DFT results

K2MgZn2Se4 (C2/m); r2SCAN+D4; mean electron effective mass: 0.23 electron masses
magnesium germanium diarsenide (Pna21, orthorhombic); DFT-r2SCAN; mean electron effective mass: 0.40 electron masses
KRbCaZn2Se4 (Cm); DFT-r2SCAN; mean electron effective mass: 0.25 electron masses
RbTlHgS2 (P2/c, monoclinic); DFT-HSE06; mean electron effective mass: 0.62 electron masses
Fr2PdH6 (Fm-3m, cubic); DFT-r2SCAN; mean electron effective mass: 1.05 electron masses
Sc2In2Al3N7 (R3m, rhombohedral); DFT-HSE06; mean electron effective mass: 0.57 electron masses
Sr4PBiO (I4mm); DFT (LDA); mean electron effective mass: 0.23 electron masses
Sb3AsNb4O16 (P1, triclinic); DFT-HSE06 (remark: doubtful); mean electron effective mass: 2.07 electron masses
Tl2Na2TiTe4 (C222, orthorhombic); DFT-PBEsol (remark: doubtful); mean electron effective mass: 1.56 electron masses
CsYSe2 (R-3m, rhombohedral); r2SCAN-L; mean electron effective mass: 0.50 electron masses
MgAl2Se4 (P-42m); DFT-r2SCAN; mean electron effective mass: 0.23 electron masses
LiSr2AuO4 (P4/mmm, tetragonal); DFT-r2SCAN; mean electron effective mass: 1.09 electron masses
Mg3AlGaO6 (R3m); DFT-r2SCAN; mean electron effective mass: 0.37 electron masses
Cu2CdSiS2Te2 (C2); WC; mean electron effective mass: 0.10 electron masses
BiN2F5 (Immm, orthorhombic); r2SCAN+D3(BJ); mean electron effective mass: 1.51 electron masses
Li2LaYSe4 (P2/m, monoclinic); LDA (VWN) (remark: doubtful); mean electron effective mass: 0.47 electron masses
Sr3VO4 (P2/c, monoclinic); DFT-r2SCAN; mean electron effective mass: 0.92 electron masses
Zn2HgPI3 (Pm, monoclinic); DFT-PBEsol; mean electron effective mass: 0.18 electron masses
AcCuTeO6 (P312, trigonal); AM05 (remark: doubtful: the gap is so narrow that the bands may be inverted); mean electron effective mass: 1.21 electron masses
CdSb2PbO6 (R3, rhombohedral); DFT-r2SCAN (remark: doubtful); mean electron effective mass: 0.79 electron masses
Ge2BiGaSe5 (Cm); DFT-PBEsol; mean electron effective mass: 0.27 electron masses
InB4P4Sb (I-4, tetragonal); HLE17; mean electron effective mass: 0.42 electron masses
Au2HPS4 (P1); DFT-PBEsol; mean electron effective mass: 0.81 electron masses
Cs2CaZn2Se3S (Cm); DFT-r2SCAN; mean electron effective mass: 0.29 electron masses
SrHOI (P63mc, hexagonal); DFT-r2SCAN; mean electron effective mass: 0.36 electron masses
NaScTiPbO6 (R3, rhombohedral); DFT-r2SCAN; mean electron effective mass: 1.02 electron masses
NaSbOCl4 (C2/m); DFT (LDA); mean electron effective mass: 0.38 electron masses
Mg6CdO7 (I4/mmm, tetragonal); DFT-PBEsol; mean electron effective mass: 0.41 electron masses
Zn2AlBiO6 (R3, rhombohedral); DFT-PBEsol; mean electron effective mass: 0.23 electron masses
Cs2Ag2ZnHgSe4 (C222); DFT-PBEsol (remark: doubtful: it relaxed to a cell whose proportions differ from the given one's by over 8%); mean electron effective mass: 0.11 electron masses
Ag3InGa2S6 (C2/m, monoclinic); r2SCAN+D3(BJ)-ATM; mean electron effective mass: 0.19 electron masses
Be2Ge2P3Sb (C2); LAK; mean electron effective mass: 0.36 electron masses